compound & case & theory & remark & shortest Si–Si bond [Å] & largest bond length d(Si–Si) [Å] & d(Si–O_ads) [Å] \\
\hline
Si(111), with one H on each top Si atom & surface Si atom (bonded to 3 Si, and to O of the adsorbate; 0.7 Å below the adsorbate-free surface's top heavy atom; one of 2 alike) beside reacted RuO4 (split into Ru (on Si), 2 × OH (with H from the slab, on Si) and 2 × O (on Si)), coverage 0.87 per nm² & r2SCAN+rVV10 & other products may be lower & 2.31 & 2.39 & 1.68 \\